At the r2SCAN+D3(BJ) level, MnO4 (space group P2/m, No. 10) (antiferromagnetic order between adjacent (010) planes) shows a magnetic moment per atom of 0.00 μB per atom.
According to r²SCAN, HfMn3Mg8 (space group P3m1, No. 156) has a magnetic moment per atom of 0.89 μB per atom.
According to LDA+SOC, Ce4Pt3Au (space group Pmm2, No. 25) (lattice fixed to that of La4Pt3Au) has a magnetic moment per atom of 0.27 μB per atom.
At the PBEsol level, Nb8AlCo3Mo4 (space group Pm-3m) shows a magnetic moment per atom of 0.13 μB per atom.
At the LDA level, Ti2FeN (space group P63/mmc) shows a magnetic moment per atom of 0.00 μB per atom.
At the BEEF-vdW level, WCo4Al5 (space group P4/mmm, No. 123) shows a magnetic moment per atom of 0.08 μB per atom.
At the WC level, MnNi6Zn (space group P-6m2, No. 187) shows a magnetic moment per atom of 0.73 μB per atom.
According to r²SCAN, LaNi2S4 (space group I41/a, No. 88) (FM) has a magnetic moment per atom of 0.14 μB per atom.